Computed values

* CaLaCo4As4 (P4/mmm), (101)-oriented surface, 3.7 Å thick film: PBEsol average nearest-neighbor distance ⟨dNN⟩ 2.373 Å, film thickness t from the outermost nuclear positions 3.862 Å, separation of the closest pair of atoms 2.247 Å
* SrY2Ni4Ga2 (C2/m), (110)-oriented surface, 7.6 Å thick film: r2SCAN average nearest-neighbor distance ⟨dNN⟩ 2.506 Å, film thickness t from the outermost nuclear positions 6.389 Å, separation of the closest pair of atoms 2.308 Å
* chalcopyrite CuGaSe2 (I-42d), (110)-oriented surface, 5.9 Å thick film: r2SCAN average nearest-neighbor distance ⟨dNN⟩ 2.362 Å, film thickness t from the outermost nuclear positions 4.580 Å, separation of the closest pair of atoms 2.324 Å
* La2SnSe, (010)-cut slab, around 12 Å in thickness, indices relative to the ordered structure's axes, outermost La exchanged for Y: PBEsol average nearest-neighbor distance ⟨dNN⟩ 3.009 Å, distance between the outermost atomic planes 9.251 Å, shortest interatomic distance between a substituted site and the remainder of the film 3.022 Å
* In2Ga2N3As (P3m1), (11-20)-oriented surface, 8.9 Å thick film: r2SCAN average nearest-neighbor distance ⟨dNN⟩ 2.020 Å, film thickness t from the outermost nuclear positions 8.602 Å, separation of the closest pair of atoms 1.830 Å
* Hf2RuAu6 (C2/m), (001)-oriented surface, 18.5 Å thick film: r2SCAN average nearest-neighbor distance ⟨dNN⟩ 2.774 Å, film thickness t from the outermost nuclear positions 16.83 Å, separation of the closest pair of atoms 2.586 Å
* zeta-Fe2N-type CV2, (110)-oriented surface, 10.6 Å thick film: r2SCAN average nearest-neighbor distance ⟨dNN⟩ 1.966 Å, film thickness t from the outermost nuclear positions 9.393 Å, separation of the closest pair of atoms 1.887 Å
* LaY4Au5, (110)-cut slab, ≈10 Å thick, Au → Ni substitution at the outermost Au sites: PBEsol average nearest-neighbor distance ⟨dNN⟩ 2.778 Å, distance between the outermost atomic planes 7.809 Å, shortest interatomic distance between a substituted site and the remainder of the film 2.674 Å
* Al2Ge2O7 (C2/c), (001)-oriented surface, 13.7 Å thick film: r2SCAN average nearest-neighbor distance ⟨dNN⟩ 1.742 Å, film thickness t from the outermost nuclear positions 12.08 Å, separation of the closest pair of atoms 1.699 Å
* Co3PtPd (R3m), (11-20) surface, 6.6 Å film: PBEsol average nearest-neighbor distance ⟨dNN⟩ 2.421 Å, film thickness t from the outermost nuclear positions 5.354 Å, separation of the closest pair of atoms 2.295 Å
* Ca2Cu3Ge (P63/mmc), (10-10) surface, 13.8 Å film: r2SCAN average nearest-neighbor distance ⟨dNN⟩ 2.669 Å, film thickness t from the outermost nuclear positions 12.71 Å, separation of the closest pair of atoms 2.449 Å
* Ti3MoNi2 (P4/mmm), (110)-oriented surface, 4.4 Å thick film: r2SCAN average nearest-neighbor distance ⟨dNN⟩ 2.404 Å, film thickness t from the outermost nuclear positions 2.219 Å, separation of the closest pair of atoms 2.341 Å